First-principles data

Formula & Space group & Method & Reflectance (λ = 450 nm) [%] & Reflectance (λ = 550 nm) [%] & Reflectance (λ = 633 nm) [%] & Reflectance (λ = 650 nm) [%] \\
\hline
Pt$_{6}$SiSnSr$_{2}$ & No. 12 & r2SCAN & 53 & 52 & 54 & 54 \\